Calculated properties

- monoclinic Li6La2C2SeS (space group No. 8): DFT-PBE average distance between S and its 7 nearest neighbours 2.535 Å, average distance between Se and its 7 nearest neighbours 2.608 Å